Computed values

amorphous SiO2 with 4.1 OH per nm², reaction [C6H5O]* + Ru(EtCp)2 → EtCp* + [C6H5O]Ru(EtCp) (Ru(EtCp)2 = bis(ethylcyclopentadienyl)ruthenium) at a full inhibitor layer of phenol (bound by phenol + OH* → C6H5O* + H2O; 4.1 per nm²), less one molecule per cell,, 1.45 nm² cell, gas at 10 Pa by transition-state theory on r2SCAN+rVV10 (remark: not checked against measurements; from a constrained structure, not a true saddle; one patch of a glass that a learned potential made; the final products' energy is unknown; the slab has a lower form; with estimated vibrations) -> log10(r_net / s⁻¹) per site at 150 °C, competing reactions neglected -48.9, log10(r_net / s⁻¹) per site at 250 °C, competing reactions neglected -40.2, log10(r_net / s⁻¹) per site at 350 °C, competing reactions neglected -34.2